Computed values

compound; case; functional; remark; result
oxygen vacancy in amorphous indium–gallium oxide (In:Ga atomic ratio 1:2); simulation cell of 180 atoms, sample ID 2; HSE06 + transition-state theory with r2SCAN prefactors; "a learned potential made the glass; not checked against measurements; corrected for the glass's own relaxation"; "log10 defect diffusivity (cm²/s), 100 °C, EF at conduction band minimum, trapping at q = 0 -23.3; log10 defect diffusivity (cm²/s), 200 °C, EF at conduction band minimum, trapping at q = 0 -18.7; log10 defect diffusivity (cm²/s), 300 °C, EF at conduction band minimum, trapping at q = 0 -15.7; log10 defect diffusivity (cm²/s), 400 °C, EF at conduction band minimum, trapping at q = 0 -13.5"
interstitial hydrogen in amorphous indium zinc oxide (In:Zn = 5:1); 174-atom supercell, sample 4, EF at the CBM, referenced to ½H2; HSE06 (relaxed in HSE06); "a learned potential made the glass; not checked against measurements; the trap may ionise in a larger cell; includes a lasting rearrangement of the glass"; defect formation energy at the lowest-energy site (q = -1, OH beside two trapped electrons) -0.29 eV
single Ru adatom at a square-microfacet (A-type) step on Ru(0001) with Ti occupying every third site along its edge; -; r2SCAN+rVV10; "this method missed its lab check on metal adatoms; the adatom is metastable, as it's lower once it enters or rearranges the surface; the slab's magnetism may be an artefact; the added element's arrangement is assumed"; energy change on adsorbing a free atom at the step's foot (negative if bound) -6.416 eV
fluorite CaF2; Cl at an interstitial site (Cl_i); r2SCAN with HSE06 band edges; "a lower state may be missing; the host's gap may be too narrow"; "transition level ε(-/+) measured from the VBM 2.84 eV; transition level ε(-/+) measured down from the CBM 6.60 eV"